DFT results

Crystal & System & Theory & Remark & Gibbs free energy change for forming the intermediate adduct from the separated reactants at 25 °C [kJ/mol] \\
\hline
reaction of HCl with Si(OH)3–OSiH3 (model compound for SiO2) that cleaves the Si–O linkage in aqueous solution & extra explicit H2O: 3, etchant: 1 mol/L, preassociated, mechanism: associative & r²SCAN-D4/SMD//B3LYP-D4 & this method missed its lab check; a structure keeps a stray imaginary mode & 79.8 \\